{"formula": "clean Ru(0001) surface", "case": "tricarbonyl(trimethylenemethane)ruthenium adsorbed on a full inhibitor layer of benzoic acid (bound by PhCOOH → C7H5O2* + ½ H2; 1.9 per nm²), less one molecule per cell,, 1.57 nm² periodic slab model", "xc": "transition-state theory on rev-vdW-DF2//r²SCAN+rVV10", "remark": "not checked against measurements; with estimated vibrations", "Arrhenius activation energy of molecular desorption (250 °C) [eV]": 3.38, "log10 of the rate constant of molecular desorption in s⁻¹ (150 °C)": -22.1, "log10 of the rate constant of molecular desorption in s⁻¹ (250 °C)": -14.4, "log10 of the rate constant of molecular desorption in s⁻¹ (350 °C)": -9.2}
{"formula": "β-Si3N4(0001) with 6.0 OH and 6.0 NH per nm², carrying the product of Ru(chd)(CO)3 → Ru(chd)(CO)2* + CO", "case": "H2 adsorbed, 1.50 nm² periodic slab, gas held at 10 Pa", "xc": "transition-state theory on HSE06-D3(BJ)//r²SCAN+rVV10", "remark": "not checked against measurements; the reference surface relaxed to a lower form; the slab has a lower form", "log10 of the equilibrium fractional coverage by the intact molecule, ignoring reactions (250 °C)": -7.7}